Simulation summary

According to r2SCAN+rVV10, the removal of one surface atom as TaH(g) on initially bare cubic TaN(100), after adsorbing 2.6 H per nm² (0.77 nm² cell) (remark: not checked against measurements; an upper bound; r2SCAN+rVV10's magnetism here may be an artefact; the starting surface has a lower form) has a minimum removal energy over the sites sampled, any ligands coming from the surface of 8.82 eV.
According to rev-vdW-DF2 on r2SCAN+rVV10 geometries, the reaction W-O + H2O → W-OH + H-O of one molecule with one W-O bond in a-WO3 (at one 1.84 Å bond picked for a low product, with the attacked W bonded to 4 O, and the leaving O to 2 W at an angle of 122° to the bond) (remark: not checked against measurements; a learned potential made the glass; other bonds change too; its cells are open ones, with large voids; the search is unsure in glasses with a metal) has a pre-reactive complex energy relative to the separated reactants (free molecule and empty glass) of -0.51 eV.
According to HSE06 on r2SCAN+rVV10 geometries, zinc blende ZnS with Mg on 41.7% of the cation sites (stress-free, one quasi-random Zn28Mg20S48 cell) (remark: this method missed its lab check) has a calculated band gap (counting any defect levels) of 3.82 eV.
At the harmonic transition-state theory on RPBE//rev-vdW-DF2 level, the reaction NiCp(NO)* → Ni(Cp)* + NO* on Al/Ni-terminated NiAl(110) precovered with 22.4 Ni per nm² (0.94 nm² cell) (remark: the surface itself rearranges; the layer rearranges into a higher form than its reference, and a lower one may exist; an adsorbed state may be short-lived; may be too fast, as any rise to the separated fragments isn't counted) shows a log10(kf/s⁻¹) at 200 °C of 1.8, a log10(kf/s⁻¹) at 300 °C of 3.6 and a log10(kf/s⁻¹) at 400 °C of 4.9.